Computed values

Ru (P63/mmc), jump of one solute Sb atom into a neighboring Ru vacancy, 2.64 Å jump with fractional vector 0.33, 0.67, 0.5 by r2SCAN + a wind-force scattering model (remark: this method missed its lab check; its sign is often wrong in transition metals) => electron-wind coefficient K = Z*_wind ρ for current along the jump (negative for a push along the electron flow) 110 micro-ohm cm, electron-wind coefficient K = Z*_wind ρ for current along c (negative for a push along the electron flow) 128 micro-ohm cm, electromigration wind-force coefficient K, Z*_wind·ρ, current ⊥ c (negative when the force is along the electron flow) 75 micro-ohm cm
Al (Fm-3m), jump of one solute Ta atom into a neighboring Al vacancy, 2.83 Å jump with fractional vector 0, 0.5, 0.5 by LAK + a wind-force scattering model (remark: the same calculation in r2SCAN missed its lab check) => electron-wind coefficient K = Z*_wind ρ for current along the jump (negative for a push along the electron flow) -1111 micro-ohm cm
gold (Fm-3m, No. 225), hop of a single Zr impurity into an adjacent Au vacancy, 2.92 Å jump with fractional vector 0, 0.5, 0.5 by PBEsol + a wind-force scattering model (remark: the same calculation in r2SCAN missed its lab check; may depend on the cell's size) => electron-wind coefficient K = Z*_wind ρ for current along the jump (negative for a push along the electron flow) -302 micro-ohm cm